| crystal | symmetry | method | incompressibility [GPa] | expt. |
|---|---|---|---|---|
| Rb₂Ga₂P₂S₉ | Pmn2₁ | r²SCAN+rVV10 | 18 | - |
| GdH₃ | P6₃/mmc | r²SCAN | 84 | GdH3 (hcp, P-3c1): bulk modulus = 80 GPa (pressure derivative fixed at 4, X-ray compression) |
| AgZnGa₂ | C2/c | r²SCAN | 69 | - |
| ilmenite-type LiNbO₃ | - | r²SCAN | 90 | LiNbO3 (R3c): bulk modulus = 112 GPa |
| AgSnO(AsO4) | C2/c | r²SCAN | 101 | - |
| MnAuZn | P-62m | r²SCAN | 110 | - |
| Cd₄TeSeS₂ | I4̄2m | r²SCAN+rVV10 | 55 | - |
| Y₂NiZn₇ | P4̄m2 | r²SCAN | 90 | - |